monoclinic hafnium oxide [P21/c], silver interstitial, charge +2, spin 1/2, about Ci symmetry, nucleus: Ag with 4 O at 2.07 Å and 2 Hf at 2.59 Å, part of the defect and with the most spin
functional: PBEsol on HSE06 geometries
remark: transition-metal guests' couplings missed their lab check; the orbital term is left out, and may be large
b(¹⁰⁷Ag) (A∥ = a + 2b): 26.9 MHz